According to r2SCAN+rVV10 with independent particles and HSE06's gap, InAlS3 (space group P61) has a ν_d of 16.7, a polarization-dependent absorption edge shift of 0.07 eV, an electronic contribution to the relative permittivity at the independent-particle level of 5.26, a photovoltaic efficiency limit for an absorber thickness of 500 nm of 0.8 % and an α at λ = 589 nm of 0.00 per μm.
According to r2SCAN with independent particles and HSE06's gap, lithium yttrium double molybdate (space group P-1) has a ν_d of 29.6, a polarization-dependent absorption edge shift of 0.16 eV, an electronic contribution to the relative permittivity at the independent-particle level of 4.09, a photovoltaic efficiency limit for an absorber thickness of 500 nm of 0.0 % and an α at λ = 589 nm of 0.00 per μm.
At the r2SCAN with independent particles and HSE06's gap level, CuBe2GaSe4 (space group I-42m) shows a ν_d of 11.1, a polarization-dependent absorption edge shift of 0.36 eV and an electronic contribution to the relative permittivity at the independent-particle level of 6.44.
According to r2SCAN with independent particles and HSE06's gap, Mg1 S3 Zn2 (space group Cmc2_1) has a ν_d of 21.9, a polarization-dependent absorption edge shift of 0.02 eV, an electronic contribution to the relative permittivity at the independent-particle level of 4.71, a photovoltaic efficiency limit for an absorber thickness of 500 nm of 0.1 % and an α at λ = 589 nm of 0.00 per μm.
At the r2SCAN with independent particles and HSE06's gap level, ordered Ga0.25Al0.75N (space group Pm) shows a ν_d of 40.2, a polarization-dependent absorption edge shift of 0.09 eV, an electronic contribution to the relative permittivity at the independent-particle level of 4.19, a photovoltaic efficiency limit for an absorber thickness of 500 nm of 0.0 % and an α at λ = 589 nm of 0.00 per μm.
According to an independent-particle absorption spectrum (r2SCAN, shifted to HSE06's gap), Np1 O12 Sc6 (space group R-3) has a ν_d of 34.4, a static birefringence Δn (IPA) of 0.055, a polarization-dependent absorption edge shift of 0.11 eV, a n(0) (IPA) of 2.06, an electronic contribution to the relative permittivity at the independent-particle level of 4.26 and a photovoltaic efficiency limit for an absorber thickness of 100 nm of 0.0 %.
According to r2SCAN with independent particles and HSE06's gap, Sr(N3)2 (space group Fddd) has a ν_d of 25.4, a polarization-dependent absorption edge shift of 0.23 eV, an electronic contribution to the relative permittivity at the independent-particle level of 3.38, a photovoltaic efficiency limit for an absorber thickness of 500 nm of 0.0 % and an α at λ = 589 nm of 0.00 per μm.
At the r2SCAN with independent particles and HSE06's gap level, Bi6 O16 P2 Ti1 (space group C2) shows a ν_d of 27.2, a polarization-dependent absorption edge shift of 0.48 eV, an electronic contribution to the relative permittivity at the independent-particle level of 4.52, a photovoltaic efficiency limit for an absorber thickness of 500 nm of 0.0 % and an α at λ = 589 nm of 0.00 per μm.